Computed values

## one Pb atom on free-standing monolayer 1H-WSe2 with two neighbouring empty Se columns, where it lands
r2SCAN+rVV10 results
remark: this method missed its lab check
vertical distance from the sheet midplane: 2.44 Å

## one K atom on substrate-free monolayer 1H-MoTe<sub>2</sub> with one vacant Mo site, at the highest point of the minimum-energy path through the sheet
r2SCAN+rVV10 results
vertical distance from the sheet midplane: 2.04 Å
Bader effective charge of K, positive for electron loss: 0.74 e
Hirshfeld spin population of K, N↑ − N↓: 0.03 μ_B
total spin magnetic moment: 1 μ_B
shortest K–Te interatomic distance: 2.91 Å
energy cost of deforming the sheet: 2.52 eV